Calculated properties

RbNaMgSe$_{2}$ (space group I$\bar{4}$m2) by PET-OMat-S (machine-learned potential) => lowest optical phonon frequency at Γ (imaginary shown as negative) 31.06 cm-1
WZ aluminum arsenide, at 3 GPa by r2SCAN meta-GGA => a-axis lattice constant 3.956 Å, lattice parameter c 6.509 Å, density 3.837 g cm⁻³, average nearest-neighbor distance ⟨d$_{NN}$⟩ 2.426 Å, minimum first-shell distance around As 2.426 Å, d$_{max}$ from As to its first coordination shell 2.435 Å [experimental value: AlAs (zincblende, F-43m) at ambient pressure: density 3.76 g/cm³ (calculated from lattice parameter)]
cesium tetrachlorozincate (space group I4/mmm) by PBEsol+D3(BJ) => enthalpy of formation -1.79 eV per atom [experimental value: Cs2ZnCl4 (Pnma): formation enthalpy -1340.5 kJ/mol (298.2 K, solution calorimetry)]
In4NP2As (space group Cm) by DFT (PBEsol) => G$_{VRH}$ 31.63 GPa, VRH-averaged elastic modulus E 82.92 GPa, isotropic Poisson ratio (VRH) 0.311, calculated Vickers hardness (empirical relation) 4.777 GPa, longitudinal acoustic velocity (polycrystalline average) 4.586 km/s, speed of sound (shear waves, polycrystal) 2.404 km/s